methylated amorphous SiO2 (a model of SiOCH), with 2.8 Si-CH3 and 1.4 OH per nm², carrying the product of O-H* + WF6 → O-WF5* + HF, reaction WF5* + H2 → WHF4* + HF, 1.45 nm² cell | r2SCAN+rVV10 (remark: one patch of a glass that a learned potential made; the slab may have a lower form) | length of the W-H bond created by the reaction, measured in the product: 1.71 Å